First-principles data

compound  functional  remark  ΔHr(T = 298 K) [kJ/mol]
ligand-exchange pathway from Co(CH2CHCH2)(CO)3 + AlI3 to CoI(CO)3 + Al(CH2CHCH2)I2 in the gas phase  PW6B95-D3(BJ)//ωB97X-D3(BJ)  not checked against measurements  22.5